{"formula": "otherwise hydrogen-covered, 2×1-reconstructed (001) surface of silicon", "case": "reaction SnH2* → Sn* + H2(g) (elimination from an adsorbed fragment; the group's H leaves with one of its own H atoms) bridging neighbouring atoms of two dimers in one row (Si and Si), 2.36 nm² cell", "xc": "r2SCAN+rVV10", "remark": "its k-points omit Γ, so the gap may be too wide", "highest occupied orbital energy E_HOMO of the unreacted slab (vacuum level at zero) [eV]": -5.33, "slab LUMO energy relative to vacuum before the reaction step [eV]": -3.37, "highest occupied level of the slab relative to the vacuum level after the reaction and removal of any gaseous product [eV]": -4.96}
{"formula": "hydroxylated m-HfO₂(001) at a bridging OH coverage of 7.6 nm⁻²", "case": "C atom (in C9H24HfN3; bonded to 3 H and C; one of 3 alike) of the adsorbed product of the step O-H* + Hf(NEtMe)4 → O-Hf(NEtMe)3* + HNEtMe, coverage 0.95 per nm²", "xc": "r2SCAN+rVV10", "remark": "the product may have lower forms", "d(C–H) [Å]": 1.09, "d(C–C) [Å]": 1.53, "z − z(top heavy atom of the adsorbate-free surface) [Å]": 3.8}